Mn5NiS8 (space group I-4m2), Co substituting for Mn (6-fold site), 1 in 10 by PBEsol => near-Fermi-level density of states (DOS, window half-width ≈ 0.4 eV) 0.515 states/eV per atom, spin polarisation near the Fermi level -34.87 %, net magnetic moment of the simulation cell (spin only) 8.051 μB, largest on-site spin moment 3.169 μB
Sr₃BaPBr₅ (space group Imm2) by optB88-vdW (remark: doubtful: it includes the strain energy of another functional's geometry) => heat of formation -2.44 eV/atom